Simulation summary

RPBE on rescaled rev-vdW-DF2 geometries run on Mo in place of one Ti atom 3.1 Å below the Si/Ti-terminated TiSi(210) surface, axes b < c < a (remark: the same calculation in rev-vdW-DF2 missed its lab check on pure metals) finished: substitution energy of Mo for Ti relative to bulk Mo and bulk Ti = 0.78 eV, energy of segregation from the corresponding site 5.1 Å deep to this site (negative if favorable) = -0.09 eV